Computed values

* amorphous SiO<sub>2</sub> with a surface OH density of 4.1 nm⁻², etch step (*O)3SiF + Cl2(g) → (*O)2SiClF + *OCl (Cl2 breaking the Si-O back bond), at the Si that starts bonded to F at 1.58, O at 1.60, O at 1.61 and O at 1.63 Å, whose 1.63 Å bond breaks, 1.45 nm² cell: r²SCAN+rVV10 (remark: one patch of a glass that a learned potential made; one site of one small amorphous model; the reference surface relaxed to a lower form; the surface is metastable, as it has a lower form; charges from the smooth valence density) combined Bader charge of the atoms originally in the gas phase, with the products still adsorbed -0.50 e